Formula	System	Functional	Remark	Free-surface minus interface segregation energy per solute atom (Rice-Wang, negative = embrittling), with the most stable site on either fracture surface [eV]	Segregation-induced change in ideal work of fracture per unit area, solute at its most stable site on either fracture surface [J/m^2]	FS segregation energy of the solute from a substitutional site in bulk CuAl<sub>2</sub>, minimum-energy site on either fracture surface (negative = bound) [eV]
Mo_Cu at the (101)[010] symmetric tilt grain boundary in θ-CuAl<sub>2</sub>	one solute atom per 0.92 nm²	DFT-r2SCAN	not checked against measurements; a lower structure of the clean boundary exists	0.09	0.02	-0.17